First-principles data

Task: estimate the r2SCAN+rVV10 result for one Cu adatom on unsupported graphene with one missing C atom, under 6% biaxial tension (remark: not checked against measurements; leaving the opening costs more).
Answer: through-plane migration barrier across the sheet from the landing site 0.22 eV

Q: What does HSE06+rVV10 on r2SCAN+rVV10 geometries give for Rh adatom on free-standing 1L 1H-WS2 with one V_W point defect (remark: not checked against measurements; a trap on the path costs more to leave; leaving the opening costs more; this method shows no barrier at that structure)?
A: The through-plane migration barrier across the sheet from the landing site is -0.01 eV.